Calculations on trigonal BiPO$_{4}$(10-10) covered by hexagonal Tb(0001) with r2SCAN+rVV10 (remark: this method failed a lab check: work of separation) yield a work of separation of 3.10 J/m2.

With r2SCAN+rVV10, we obtain for the interface between Sc(0001) and TiC(110) a work of separation of 4.25 J/m2, a metal–substrate work of adhesion W$_{a}$ (not exceeding 2σ_metal) of 3.00 J/m2 and a Young–Dupré contact angle of 0 °.

With r2SCAN+rVV10, we obtain for P3221 SiO2(01-11) on P42/mcm AgTaF6(102) a work of separation of 1.20 J/m2 and a potential step due to the interface dipole of -1.18 eV.

With r2SCAN+rVV10, we obtain for orthorhombic SnS(100) covered by orthorhombic IrSi(101) (remark: this method failed a lab check: work of separation) a work of separation of 0.79 J/m2.